Calculated properties

crystal & space group & case & lab value & method & remark & E_f [eV per atom] \\
\hline
Nb2TaVSn4Sb4 & I4mm & - & - & PET-OMat-S (machine-learned potential) & - & -0.02 \\
PtSe2 & P63/mmc & - & - & vdW-DF2 & doubtful: it includes the strain energy of another functional's geometry & 0.23 \\
C22H25Br2NO2S2Pb & P-1 & - & - & rVV10 & - & -0.11 \\
In4AlP3As2 & I-4m2 & - & - & AM05 & - & -0.25 \\
Tc3Si2Te6 & P-31c & - & - & PET-OMat-S (machine-learned potential) & - & 0.07 \\
La3Co2NiSn3 & P-62m & - & - & MACE-MPA-0 (machine-learned potential) & - & -0.50 \\
Sr2PdGa3 & Fmmm & - & - & r2SCAN & - & -0.61 \\
Zr2HgGa & P4/mmm & - & - & PBEsol & - & -0.47 \\
aluminum arsenate & C222_1 & - & AlAsO4 (P3121): formation enthalpy = -1431.1 kJ/mol (298.15 K) & r2SCAN & - & -2.20 \\
PdCu2Si & P4/mmm & - & - & r2SCAN & - & -0.19 \\
C3H6O & P21/c & - & - & OFR2 & doubtful: it includes the strain energy of another functional's geometry & -0.28 \\
BeHgZn2S3Se & Cm & - & - & r2SCAN+rVV10 & - & -0.76 \\
PdIn5 & P4/mmm & - & - & OFR2 & doubtful: it includes the strain energy of another functional's geometry & -0.22 \\
Nb2Cu3 & P4/nmm & - & - & PBEsol & - & 0.06 \\
SnSi2O6 & C222 & P2 configuration, 67% heteroatomic pairs & - & PBEsol & - & -2.33 \\
Zn4GeTeSe4 & I4/m & - & - & PBEsol & - & -0.33 \\
Y2Co2In & Immm & - & - & PET-OMat-S (machine-learned potential) & - & -0.32 \\
CVMo & P3m1 & - & - & r2SCAN & - & -0.35 \\
P9Se4S2 & P-1 & - & - & AM05 & doubtful: it includes the strain energy of another functional's geometry & -0.04 \\
SrCo4P3 & P4/mmm & - & - & rSCAN & doubtful: it includes the strain energy of another functional's geometry & -0.71 \\
BaW2O6 & P-31m & - & - & PBEsol & - & -2.32 \\
ZrPtSn2S8 & C2/m & - & - & TM & doubtful: it includes the strain energy of another functional's geometry & -0.75 \\
CaGeSe2O8 & R-3m & - & - & LDA & - & -1.10 \\
NaHg2GaS4 & P1 & - & - & optB88-vdW & doubtful: it includes the strain energy of another functional's geometry & -0.72 \\
InAl3P3N & Pmm2 & - & - & MS2 & - & -0.58 \\
ZrVSe4 & P2/m & - & - & vdW-DF & doubtful: it includes the strain energy of another functional's geometry & -1.01 \\
stibnite antimony sulfide & - & - & formation enthalpy = -36 kcal/mol (298 K) & rev-vdW-DF2 & - & -0.39 \\
Pb2ScBiSn2O9 & Cmmm & - & - & OFR2 & doubtful: it includes the strain energy of another functional's geometry & -1.72 \\
CoWS2Se2 & P-3m1 & - & - & TM & doubtful: it includes the strain energy of another functional's geometry & -0.38 \\
Sc2RuAu & Pm-3m & - & - & PET-OMAD-S (machine-learned potential) & - & -0.73 \\
B5P2As2Sb & R3m & - & - & r2SCAN & - & -0.08 \\
Pd9HfPb2 & P-3m1 & - & - & r2SCAN & - & -0.50 \\